At the N12 level, a neutral missing Hf atom (VHf) in Hf2Fe2Zn (P4/mbm) (30 atoms/cell) (remark: doubtful) shows a net spin magnetic moment per cell of 13.3 μ_B.

At the MVS level, Mg5Ag6Al (C2/m) shows a near-Fermi-level density of states (DOS, window half-width ≈ 0.4 eV) of 0.254 states/eV per atom.

At the r²SCAN+rVV10+SOC level, MgHg2Se2S (P1) shows an average volume per atom of 26.6 Å3/atom.

According to DFT-r2SCAN, InSbTe4 (C2/m) has a near-Fermi-level density of states (DOS, window half-width ≈ 0.2 eV) of 0.532 states/eV per atom.

According to r²SCAN+rVV10, a (100) slab of K2LiScCl6 (I4/m) (3.4 Å slab) has a conduction band minimum below the vacuum level of 4.20 eV.

At the DFT-HSE06 level, a (001) slab of beta-CsBiS2 (P21/c) (10.8 Å slab) shows a mean distance to the closest neighbouring atom of 2.731 Å, an extent of the slab's atomic coordinates along the surface normal of 9.926 Å and a shortest interatomic distance d_min of 2.436 Å.

According to DFT-r2SCAN, Cs2HgSnTe4 (I-42m) has a hole eff. mass (directional harmonic avg.) of 0.598 m0.

At the DFT-r2SCAN level, substitutional Ni on the Ti site (NiTi) in Ti4Co7Ge6 (Im-3m) (25% Ni doping) shows a unit cell dimension a of 7.543 Å, a mean dopant-site bond length (CN = 12) of 2.637 Å and a relative change in mean atomic volume of -1.927 %.

At the PET-OMat-S (machine-learned potential) level, a (101) slab of V5W4Cr (P4/mmm) (11.8 Å slab) shows a surface energy γ of 3.18 J/m².

According to DFT-PBEsol, a neutral missing Cs atom (VCs) in Cs2SiH6 (Fm-3m) (36 atoms/cell) (remark: doubtful: the moment doesn't fit the electron count, so bands are partly filled on this k-mesh) has a net spin magnetic moment per cell of 0.779 μ_B and a largest single-site spin moment (m_max) of 0.023 μ_B.

According to PET-OMat-S (machine-learned potential), NbRuRhAl (P4mm) has a lowest zone-center optical phonon frequency (negative if imaginary) of 125.2 cm^-1.

According to DFT-PBEsol, PbSn4SeTe4 (I4/mmm) has an enthalpy of formation of -0.33 eV atom⁻¹.

According to sX-LDA, the (100) surface of CaAl2Te4 (I422) (16.0 Å film) has a computed energy gap of 1.96 eV.

At the DFT-r2SCAN level, MnFe2PdNi2 (P4mm) shows a near-Fermi-level density of states (DOS, window half-width ≈ 0.2 eV) of 0.589 states/eV per atom, an electron spin polarization in an energy window around EF of -55.44 % and a largest single-site spin moment (m_max) of 3.746 μ_B.

According to DFT-r2SCAN, a neutral missing Eu atom (VEu) in RbEuAsS3 (P21/c) (24 atoms/cell) has a net spin magnetic moment per cell of 19 μ_B and a largest single-site spin moment (m_max) of 6.565 μ_B.

At the DFT-HSE06 level, a (010) slab of MgPt2Si2 (C2/m) (10.3 Å slab) shows a near-Fermi-level density of states (DOS, window half-width ≈ 0.2 eV) of 0.294 states/eV per atom.

According to r²SCAN+D3(BJ), As2S2Se (P21/c) (remark: doubtful) has a hole eff. mass (directional harmonic avg.) of 0.706 m0.

At the DFT-HSE06 level, a (001) slab of TiTaSb (I4/mmm) (7.1 Å slab) shows a computed energy gap of 0.00 eV.

According to DFT-PBEsol, TaWIr3Co3 (Amm2) has a near-Fermi-level density of states (DOS, window half-width ≈ 0.4 eV) of 0.717 states/eV per atom and a largest single-site spin moment (m_max) of 0.000 μ_B.

At the DFT (LDA) level, Al substituting for Pt in YPt2B (P3212) (1 in 18) (remark: doubtful: it includes the strain energy of another functional's geometry) shows a ΔE_sub of 2.16 eV.

At the mBEEF level, Hf3TaSb4 (R3) shows an enthalpy of formation of -0.47 eV atom⁻¹.

At the DFT-PBEsol level, a (100) slab of Rb3O4F (I4/mmm) (4.0 Å slab) shows a surface energy γ of 0.26 J/m².

According to DFT-r2SCAN, As substituting for O in a sheet of GeO (12.5% As) has a thickness between the outermost atoms of 2.903 Å, a mean dopant-site bond length (CN = 3) of 2.539 Å and a change in the in-plane area per atom of -0.142 %.

At the DFT-HSE06 level, a neutral missing Pb atom (VPb) in PbCd3S4 (Pm) (32 atoms per supercell, pure elements as reference) shows a defect formation energy of 1.78 eV.

At the WC level, SrMgAlSi3 (P3m1) (remark: doubtful: it includes the strain energy of another functional's geometry) shows an excess enthalpy over a mechanical mixture of P6/mmm SrMgSi4 and P6/mmm SrMgAl4 of -39.25 meV/atom.

According to DFT-PBEsol, a neutral missing Ca atom (VCa) in CaCoGa4 (Pmma) (24 atoms/cell) has a near-Fermi-level density of states (DOS, window half-width ≈ 0.4 eV) of 0.452 states/eV per atom.

At the BEEF-vdW level, a (100) slab of InGa3Al2P6 (C2) (11.7 Å slab) shows an ionization energy of 5.77 eV.

According to DFT-HSE06, the (11-20) surface of Zr4ZnGaC2 (P-6m2) (6.6 Å film) has a vacuum work function of 2.88 eV.

At the HISS level, a neutral Pt antisite on the Si site (PtSi) (5-fold site) in Sr2Pt4Si3 (C2) (36 atoms/cell) shows a near-Fermi-level density of states (DOS, window half-width ≈ 0.4 eV) of 0.372 states/eV per atom.

At the DFT-HSE06 level, Se substituting for N in Ti2InN (P63/mmc) (1 in 8) shows a ΔE_sub of 3.89 eV.

According to DFT-PBEsol, a (001) slab of ZrIn2 (I41/amd) (20.3 Å slab) has a vacuum work function of 3.88 eV.

According to DFT-r2SCAN, the (10-10) surface of LaCu3Ge2 (P63/mmc) (10.6 Å film) has a near-Fermi-level density of states (DOS, window half-width ≈ 0.2 eV) of 0.515 states/eV per atom.